Calculated properties

C15H10O2 [P-1]
functional: HSE06
calculated direct band gap: 3.45 eV
calculated band gap with SOC: 3.41 eV